CaCd2Al2Se6 in No. 1 (keeping the CaMg2Al2Se6 lattice) was studied in DFT-r2SCAN (remark: without LO-TO splitting), where its top optical phonon equals 393 cm⁻¹.